DFT results

tetragonal Al3N2As (space group I-4m2, #119); PET-OMAD-S (machine-learned potential); lowest optical phonon frequency at Γ (imaginary shown as negative) 142.3 cm^-1
hexagonal Fe6GaSi (space group P-6m2, #187); PBEsol+DMFT; highest long-lived on-site d-electron moment in the paramagnetic (PM) phase 1.262 μB; largest instantaneous d-shell magnetic moment 2.087 μB; quasiparticle mass enhancement 3.147
triclinic CsPH (space group P1, #1); BEEF-vdW; reciprocal of the direction-averaged inverse hole effective mass 3.069 m0
tetragonal LaPtSn2Si (space group I4mm, #107), at the lattice parameters of LaPtGe2Si; AM05; DOS within ~0.2 eV of E_F 0.276 states/eV per atom